* AlSiO3 (P-31m): r2SCAN+rVV10 modulus of rigidity 97 GPa, modulus of elasticity 243 GPa
* trigonal SnV2O6 (P-31m): r²SCAN chroma C* 12, CIELAB L* 49, CIELAB a* -4, CIE 1976 colour parameter b* -11, fraction of incident solar radiation absorbed by a flat surface 74 %, visible light transmission (VLT) at 10 nm film thickness 89 %